DFT results

| Formula | Symmetry | Theory | Remark | Volume [Å³/atom] |
|---|---|---|---|---|
| PdCoLa2C | P4/mmm, #123 | mBEEF | - | 20.0 |
| GaMgSc2 | Fm-3m, #225 | r2SCAN | - | 20.2 |
| IrPdCo2Si2 | P4mm | HSE06 | doubtful | 12.9 |
| RuCo3Cu | R3m | PET-OMat-S (machine-learned potential) | - | 11.8 |
| Ru6WTa5 | Immm, #71 | PET-OMat-S (machine-learned potential) | - | 15.9 |
| MgB2F8 | C2/m, #12 | rVV10 | - | 11.6 |
| Fe2CaSi2 | Fmmm, #69 | PBEsol | - | 14.8 |
| Co2Ni3 | I4/mmm | PET-OMat-S (machine-learned potential) | - | 10.8 |